Calculated properties

Crystal, Symmetry, Case, Theory, Remark, Surface energy per unit area [J/m2]
(100)-oriented Ir2Mo surface, Pnma, -, r2SCAN meta-GGA, -, 3.1
(211)-oriented Al2Mo3C surface, P4132, -, DFT-LDA, -, 2.6
K3BiTe3, P213, (110) surface, r2SCAN meta-GGA, -, 0.2
(001)-oriented Zr3Hf2N4 surface, C2/m, -, r2SCAN meta-GGA, -, 2.2
La2Rh4In3, Cmce, (130) surface, r2SCAN meta-GGA, -, 1.2
(010)-oriented PdN6O14 surface, P21/c, -, r2SCAN+rVV10, -, 0.2
diplatinum silicide (Pt2Si), I4/mmm, (101) slab, r2SCAN+rVV10, -, 1.7
(10-17)-oriented Cu3RhMg2 surface, R-3m, -, r2SCAN+rVV10, -, 1.8
ZrRu2, P63/mmc, (10-13) surface, r2SCAN meta-GGA, -, 2.5
Zr4Cu3, I4/mmm, (001) surface, r2SCAN meta-GGA, -, 1.7
(321)-oriented Zn11La surface, I41/amd, -, r2SCAN meta-GGA, -, 1.2
(150)-oriented Cu2YSb2 surface, Cmcm, -, r2SCAN meta-GGA, perhaps lowered by a distortion, 0.8
(11-20)-oriented GaCdSbS surface, R3m, -, r2SCAN meta-GGA, -, 0.4
(100)-oriented In2Zr6N surface, Fm-3m, -, r2SCAN meta-GGA, -, 1.6
(110)-oriented TiCa2O4 surface, I4/mmm, -, r2SCAN+rVV10, may be polar, 2.9
(011)-oriented Cu3Ni9Ta4 surface, Pmm2, no spin, r2SCAN meta-GGA, -, 2.7